Computed values

Within r2SCAN+rVV10, Nb₆NiPd in #200 is found to have a ρ of 8.99 g/cm³, a decomposition energy (negative if stable) of 50 meV per atom, a cohesion energy of 6.36 eV per atom and a total density of states (TDOS) at EF of 1.00 per eV per atom.